Crystal	Space group	Case	Theory	Remark	Result
aqueous-phase ligand substitution step [Pt(NH$_2$OH)(H$_2$O)$_3$]²⁺ + NH$_2$OH ⇄ [Pt(NH$_2$OH)$_2$(H$_2$O)$_2$]²⁺ + H$_2$O	-	ligand, in any protonation state: hydroxylamine	PBE0-D3(BJ)/SMD//B3LYP-D4 with 12 explicit outer waters	the same calculation in ωB97M-V/SMD missed its lab check; the method's mean absolute error on like measurements is 3.3 log units	log10 K$_{assoc}$ at T = 25 °C 9.9
gaseous S(OH)2	-	name: dihydroxosulfur	binary-encounter-Bethe (BEB) theory on G0W0 levels//ωB97X-D3(BJ)	not checked against measurements	Maxwellian electron-impact ionization rate coefficient at T$_e$ = 2 eV 2.1e-16 m³/s; Maxwellian electron-impact ionization rate coefficient at T$_e$ = 3 eV 1.6e-15 m³/s; Maxwellian electron-impact ionization rate coefficient at T$_e$ = 5 eV 9.7e-15 m³/s; Maxwellian electron-impact ionization rate coefficient at T$_e$ = 10 eV 4.9e-14 m³/s
initially bare W(110), then modified (added F: 4.7 per nm²)	-	recoil ejection of WF2 from the surface, kick along the outward normal to the group WF2 as a whole with ligands that it shared with its neighbours, which has 10 W-W and 3 F-W bonds to the surface and whose W lies 1.52 Å below the highest atom, 0.85 nm² cell at 0 K	r²SCAN+rVV10 on r²SCAN geometries	the same calculation in r2SCAN missed its lab check on differences between elements' cohesive energies	ΔE for removal of neutral WF$_2$ to infinity (all atoms frozen) 13.54 eV
initial TS of Si–Si bond oxidation in SiH$_2$(SiH$_3$)–SiH$_3$ (silicon cluster model) by H$_2$O$_2$ in aqueous solution	-	6 further explicit waters, etchant at 1 mol/L, multistep oxidation; at this point: Si-O forms	ωB97M-V/SMD//B3LYP-D4	-	Si(central)–Si(leaving) Wiberg index 0.97; IAO partial charge of the central Si 0.17 e; net atomic charge of the leaving Si from IAO population analysis 0.46 e
a-HfO$_2$ (6.7 F/nm²)	-	F atom (in ClF; bonded to Cl, and to Hf of the surface) of reacted ClF3 (split into ClF2 (on Hf) and F (on Hf)), adsorbed at a surface density of 0.84 × 10¹⁴ per cm²	PBEsol ΔSCF on r²SCAN+rVV10 geometries	its lab check passed, but had no case like this; one small patch, and a learned potential made the glass; the surface is metastable, as it has a lower form; other products may be lower; less sure, as electrons probably drifted into a level that the hole pulls down	F 1s binding energy (referenced to the vacuum level of the adsorbate-free surface, calibrated to one measured line) 690.96 eV
nickel monosilicide	Pnma	Cr$_{\mathrm{Ni}}$ defect	DFT-r2SCAN	-	QTAIM atomic charge q(Cr) 0.49 e; local magnetic moment on Cr 1.68 μB; Ω$_{rel}$ 3.7 Å^3; closest Cr-Si contact 2.30 Å; closest Cr-Ni contact 2.62 Å
a 4-atom Pd cluster on bare ZrN(100)	-	unreacted with the surface	r²SCAN+rVV10	this method missed its lab check; the program warned about an electronic state; the flat form isn't level	energy of the heaped or upright form relative to the flat-lying form -0.19 eV
non-crystalline In-Ga oxide of metal composition In:Ga = 2:1	-	O atom (bonded to 1 In and 2 Ga at 1.86 to 2.15 Å) (the lower in coupling of 2 such), pristine, quenched model 4	HSE06 on r²SCAN geometries	such values missed their lab check; a learned potential made the glass	C_Q (e²qQ/h) of ¹⁷O 6.02 MHz
gas-phase protolysis Pt(CH3)2CpF + HF → Pt(CH3)CpF2 + CH4	-	-	ωB97X-D3(BJ)	-	d(Pt-C) for the reacting bond of reactant 1 2.04 Å; Mayer's bond order for the reacting platinum-carbon bond in the first-listed reactant 0.91; Hirshfeld partial charge on the Pt atom of the first reactant 0.53 e; length of the reacting H–F bond in the second reactant 0.93 Å; H–F Mayer bond order in the second reactant (reacting bond) 0.97
aluminium nitride	-	(Ge$_{\mathrm{Al}}$ + Si$_{\mathrm{Al}}$) complex, charge -1, spin 1/2, about Cs symmetry, nucleus: Si with 4 N at 1.68 to 1.81 Å, part of the defect, 3.47 Å from the atom with the most spin	DFT-HSE06	this charge is never the stable one	Voronoi atomic spin population ρ 0.009 electrons; N$_p$↑ − N$_p$↓ in the atom's PAW sphere 0.002 electrons; d-projected spin magnetization within the atom's PAW sphere 0.003 electrons
non-crystalline In-Ga oxide of metal composition In:Ga = 1:5	-	In atom (bonded to 6 O; to 5 O without the defect; 2.98 Å from the defect) at interstitial H (charge -1; as a hydroxyl; nearest metals In at 2.5 Å, Ga at 2.6 Å, Ga at 2.6 Å, In at 3.0 Å and Ga at 3.2 Å)	DFT-r2SCAN	such values missed their lab check, which had only other elements; a learned potential made the glass; metals trap two of the electrons, and in HSE06 such forms are almost never as stable as charge +1	¹¹⁵In nuclear quadrupole coupling constant (C_Q) 136 MHz; asymmetry parameter of the nuclear quadrupole interaction 0.49
the aqueous half-reaction [TiOCl2(H2O)3] + H⁺ + e⁻ ⇌ [TiCl2(OH)(H2O)3]	-	-	LC-ωPBE-D3(BJ)/SMD//B3LYP-D4 with no outer waters	the same calculation in ωB97M-V/SMD missed its lab check; the method's mean absolute error on like measurements is 0.44 V; a structure keeps a stray imaginary mode	standard reduction potential E° versus the standard hydrogen electrode 0.32 V
amorphous mixed oxide of indium, gallium and zinc in the atomic proportions 1:4:1	-	O atom (of those within 4 Å) whose 1s level changes most at an O vacancy (charge +2)	LAK with a full core hole on r²SCAN geometries	such values missed their lab check; a learned potential made the glass; most sites include a lasting rearrangement of the glass	shift of the intensity-weighted mean energy of the oxygen K-edge absorption from the same atom's defect-free value, averaged across the 3 sites where the absorber is bound to 1 Ga and 2 Zn 0.08 eV; shift of the intensity-weighted mean energy of the oxygen K-edge absorption from the same atom's defect-free value, averaged across the 3 sites where the absorber is bound to 2 In and 2 Ga -0.21 eV; shift of the intensity-weighted mean energy of the oxygen K-edge absorption from the same atom's defect-free value, averaged across the 5 sites where the absorber is bound to 1 In and 2 Ga 0.19 eV; shift of the O K-edge absorption centroid relative to the same atom without the defect, mean over the 3 sites bonded to 1 In, 1 Ga and 1 Zn -0.36 eV
gas-phase ligand exchange Hf(N(CH3)2)4 + Al(CH3)2Cl → Hf(N(CH3)2)3Cl + Al(N(CH3)2)(CH3)2	-	-	PW6B95-D3(BJ)//ωB97X-D3(BJ)	not checked against measurements	enthalpy change from reactants to products at 298 K -44.0 kJ/mol
oxygen vacancy (V_O) in the vicinity of the β-Ga$_2$O$_3$($\bar{2}$01)/amorphous SiO$_2$ interface	-	0.4 Å into the amorphous SiO2 from interface 1, total charge +2, reaction: H in the O vacancy + H on a nearby anion → the vacancy + H2	DFT-HSE06	one path at one site in one model; an end point may not be fully relaxed; the reactants have a lower arrangement; the products have a lower arrangement; not checked against measurements	energy difference between final and initial states, E$_f$ − E$_i$ -0.52 eV
amorphous mixed oxide of indium, gallium and zinc in the atomic proportions 3:1:2	-	O atom (bonded to 2 In and 1 Ga; 3.22 Å from the defect) at an O vacancy holding one H (charge +1; as H on metal; the missing O was bonded to 1 In and 2 Zn; nearest metals Zn at 1.9 Å, Zn at 2.0 Å, In at 2.1 Å, In at 3.3 Å and Ga at 3.4 Å)	LAK on r²SCAN geometries	such values missed their lab check; a learned potential made the glass	C_Q (e²qQ/h) of ¹⁷O 4.43 MHz